First-principles data

- HfO8Ti3 (P2/m): SCAN (remark: doubtful: it includes the strain energy of another functional's geometry) E_form -3.5 eV per atom
- MgO2Zn (Cm): r2SCAN meta-GGA min. Mg–1NN distance 1.958 angstrom, maximum distance from Mg to its first-shell neighbors 1.971 angstrom
- GeSi7 (Pmm2): r2SCAN meta-GGA cell volume per atom 20 A^3/atom
- GeLi4Mg2O8Si (Pm): DFT (PBEsol) cell volume per atom 10 A^3/atom